When Ga2Al2PAs3 (space group Amm2) is calculated with GFN1-xTB (tight binding), the K0 is 63 GPa.

When monoclinic Ge5SiAsP5 (space group No. 8) is calculated with PBE+D3(BJ), the K0 is 43 GPa.

When MoGeSi (space group I4mm) is calculated with PBEsol, the K0 is 199 GPa.

When ZnZrO3 (space group R3c) is calculated with PBEsol, the K0 is 174 GPa.